Calculated properties

Task: estimate the LDA result for RbMoPO₅Cl(100) surface [P4/nmm] (6.5 Å film).
Answer: electron affinity χ 3.93 eV

When ZnTiO3 (R-3) is measured, the band gap is 3.06 eV.
Task: estimate the HSE06 result for LN-type zinc metatitanate.
Answer: computed widest gap in the density of states around E_F 4.571 eV and computed E_LUMO − E_HOMO 4.571 eV